Computed values

At the GGA-PBEsol level, Nb2CrMnP2 in Pmn21 (+3% shear strain between [100] and [010]) shows an average nearest-neighbor distance ⟨dNN⟩ of 2.366 Å, a smallest first-neighbour distance of manganese of 2.280 Å and a longest Mn–X distance (X = first-shell neighbor) of 2.927 Å.

At the rev-vdW-DF2 level, ordered W0.25Mo0.75Se0.25Te1.75 in No. 156 shows a V/N of 24.7 A^3/atom.